DFT results

compound, space group, case, method, remark, specific surface energy [J/m^2]
Sc2Se2Te, Immm, "(100) surface, 5.9 Å film", HSEsol, doubtful: it includes the strain energy of another functional's geometry, 1.0
PdPtAs4, No. 14, "(001) facet, 12.0 Å film", PET-OMAD-S (machine-learned potential), -, 1.0
Mg2Rh3In, No. 123, "(110) facet, 4.4 Å film", rev-vdW-DF2, doubtful: it includes the strain energy of another functional's geometry, 1.5
orthorhombic gadolinium chromite, -, "(001) facet, 10.5 Å film", DFT-PBEsol, not the ground state, 1.6